α-cristobalite SiO2(101) with 4.9 single silanols per nm², C atom (in a molecule with no bond to the surface; bonded to O and 2 C; one of 2 alike) of intact adsorbed 2,2,6,6-tetramethyl-3,5-heptanedione (enol), coverage 0.61 per nm² by r²SCAN+rVV10 → interatomic distance between bonded C and O atoms 1.33 Å, shortest C–C bond length 1.37 Å, longest C–C bond 1.50 Å, height along the surface normal, measured from the adsorbate-free slab's topmost heavy atom 2.2 Å
m-hafnium dioxide, Ta–C complex (Ta$_{Hf}$–C$_{O}$), net charge +2, oxygen site of coordination number 3, defect symmetry C1 by HSE06 at r²SCAN's lattice → C–O bond length at the defect 1.430 Å
clean MgO(100), C atom (bonded to 2 O, and to O of the surface) of intact adsorbed CO2, adsorbed at a surface density of 0.71 × 10¹⁴ per cm² by r²SCAN+rVV10 → interatomic distance between bonded C and O atoms 1.24 Å, bond length between adsorbate C and surface O 1.43 Å, height along the surface normal, measured from the adsorbate-free slab's topmost heavy atom 1.5 Å
gaseous carbonyl fluoride (COF2), C atom (bonded to O and 2 F), isolated molecular species by r²SCAN+rVV10 → interatomic distance between bonded C and O atoms 1.17 Å, interatomic distance between bonded C and F atoms 1.32 Å